DFT results

Compound; Space group; Functional; Result
Th3AlC3; P4/mmm; r2SCAN meta-GGA; states at Fermi level with spin-orbit coupling 0.35 per eV per atom
Ba3PS; P21/m; r2SCAN+rVV10; "elastic constant (C44) 10.3 GPa; elastic constant (C55) 10.9 GPa; elastic constant (C66) 10.0 GPa; elastic constant (C15) 2.2 GPa; elastic constant (C25) 1.3 GPa; elastic constant (C35) 5.8 GPa"